Calculated properties

Crystal, Symmetry, System, Functional, Theoretical band gap [eV]
La₈P₄Se₂S, C2/m, uniaxial [010] strain of -1.6%, HSE06, 0.00
LaZnHfAs3, P21/m, -, HSE06, 0.00
AlIn3Br12, C2, +2.4% biaxial strain in the (100) plane, rev-vdW-DF2, 2.20
HfSnO₄, P4/nmm, -, TPSSh, 2.20